| Crystal | Case | Functional | Remark | Result |
|---|---|---|---|---|
| C on N's site with added H near the interface of pseudomorphic Al0.25Ga0.75N on GaN(0001) | 4.2 Å into the GaN from interface 1, the Ga face, (0001), of GaN against Al0.25Ga0.75N | HISS | one site in one model; one charge is only metastable; the passivant doesn't stay bonded at the defect; the same calculation in HSE06 missed its lab check | ε(+1/0) − E_VBM, GaN -0.04 eV |
| V_Ga near the interface of HfO2 with the (0001) face of GaN | 6.1 Å deep in GaN from interface 1, the Ga-polar (0001) face of GaN in contact with HfO2, 4-fold N coordinated | r²SCAN | one site in one model; a metastable level in HSE06; not converged with the cell's size; the same calculation in HSE06 missed its lab check | ε(-2/-3) − E_VBM, GaN 1.31 eV |
| near-interface H interstitial at Al2SiO5 on GaN(0001) | interface 2: amorphous Al2SiO5 on the (000-1) N-terminated face of GaN, site 2.8 Å into the Al2SiO5, bonded to 1 O at q = +1, to 1 Al at q = -1 | TASK | one site in one model; not converged with the cell's size; its depth differs with its charge; the same calculation in HSE06 missed its lab check | ε(+1/-1) − E_VBM, GaN 2.88 eV |
| O vacancy near the interface of SiO2 on the polar faces of GaN | 1.2 Å from the Ga-face GaN (0001) interface (interface 1) into the amorphous SiO2 | r²SCAN | one site in one model; a metastable level in HSE06; the same calculation in HSE06 missed its lab check | ε(+2/+1) − E_VBM, GaN 1.93 eV; ε(+1/0) − E_VBM, GaN 1.41 eV |
| N vacancy near the interface of Si3N4 on the polar faces of GaN | depth 2.2 Å in a-Si3N4 from interface 2 with the N face (000-1) of GaN, site with 3 Si neighbours | TASK | one site in one model; a metastable level in HSE06; the glass itself may hold the carrier; its rebonding leaves an atom further out short of a bond; not converged with the cell's size; the same calculation in HSE06 missed its lab check | ε(+2/+1) − E_VBM, GaN 0.77 eV |
| an O vacancy with added NH near the interface of Al2O3 on GaN(0001) | 0.8 Å into the amorphous Al2O3 from interface 1, the Ga face, (0001), of GaN against Al2O3 | HSE | one site in one model; one charge is only metastable; the glass itself may hold the carrier; this method missed its lab check | ε(+1/0) − E_VBM, GaN -0.27 eV |
| Al vacancy near the interface of Al0.5Ga0.5N strained in-plane to the GaN(0001) lattice | GaN (000-1) N-face against Al0.5Ga0.5N, interface 2, 3.5 Å into Al0.5Ga0.5N, site bonded to 4 N | HSE | one site in one model; this method missed its lab check | ε(0/-1) − E_VBM, GaN 1.25 eV; energy from the 0/-1 defect transition level up to the GaN CBM 1.96 eV; ε(0/-1) − E_VBM, Al0.5Ga0.5N 1.67 eV; energy from the 0/-1 defect transition level up to the Al0.5Ga0.5N CBM 2.48 eV; ε(-1/-2) − E_VBM, GaN 1.70 eV; energy from the -1/-2 defect transition level up to the GaN CBM 1.51 eV |